F diffusion along the coincidence interface of W(110) with N-terminated TiN(111), 14:13 heterointerface supercell, azimuthal angle 0.8°, misfit strain of 0.8% and -2.2% accommodated in TiN by RPBE (remark: the same calculation in r2SCAN missed its lab check; an idealized interface) → energy of the substitutional F above the most stable state of F there 0.00 eV, energy of the pair of substitutional F and a vacancy on W sites above the most stable state of F there 0.83 eV